DFT results

crystal, system, theory, remark, height of Rh above the clean surface's top atoms [Å], displacement of Rh from the lattice site [Å], distance from Rh to the nearest Si [Å], distance from Rh to the nearest Ti [Å], Bader charge of Rh [e], largest displacement of a host atom [Å]
Rh in place of one Si atom 5.1 Å below the Si-terminated C49-TiSi2(021) surface, axes a < c < b, rev-vdW-DF2, the real surface would probably be partly covered by its own adatoms, -5.24, 0.32, 2.48, 2.59, -1.02, 0.20